DFT results

1. tetragonal CeNi2P2 (I4/mmm): r2SCAN D_calc 7.20 g/cc, decomposition energy ΔE_d (compound minus competing phases) 36 meV per atom, crystal binding energy relative to isolated atoms 5.08 eV/atom, Fermi-level density of states 0.48 per eV per atom
2. LaVO3 (Pnma): PBE D_calc 6.51 g/cc, decomposition energy ΔE_d (compound minus competing phases) -18 meV per atom, crystal binding energy relative to isolated atoms 6.71 eV/atom, Fermi-level density of states 0.45 per eV per atom